DFT results

| compound | symmetry | system | theory | remark | result |
|---|---|---|---|---|---|
| Sr7Nb6O21 | R-3 | - | r2SCAN+rVV10 | - | B0 148 GPa |
| sarcopside-type trinickel bis(orthophosphate) | - | - | r2SCAN+U (on a learned potential's structures, which DFT didn't relax again where its forces were small, with any size correction from that potential's own relaxations) | - | copper interstitial migration energy along the most favorable pathway 2.074 eV |
| Cu2BeGeTe4 | I-42m, #121 | - | HSE06 | - | calculated smallest direct band-gap energy Eg,dir 0.36 eV; calculated fundamental gap including spin–orbit effects 0.00 eV |
| ZnBeGe2N4 | I-4, #82 | point defect C_i | r2SCAN | with the framework broken | binding energy of a single interstitial C atom -5.06 eV |
| ordered CdTe0.25S0.75 | I-42m, #121 | (110) surface plane | r2SCAN+rVV10 | - | specific surface energy 0.50 J/m² |
| NbTe5 | Cmcm, #63 | - | vdW-DF-cx | - | average volume per atom 30.0 Å³/atom |
| Ca2CeO4 | Pbam, #55 | - | G0W0 with the Bethe-Salpeter equation (from r2SCAN) | - | lowest direct exciton energy (G0W0+BSE) 3.69 eV; calculated Eb of the optical-gap exciton 1.65 eV |
| Hg3Cd8OsSe12 | P1 | no spin | r2SCAN+rVV10 | - | heat of formation -0.41 eV atom⁻¹ |